Hf3ZrTi2N6 [Pm]
functional: PET-OMat-S (machine-learned potential)
volume: 11.1 Å³/atom

Pb5S4Te [P-1]
functional: PBE
volume: 28.7 Å³/atom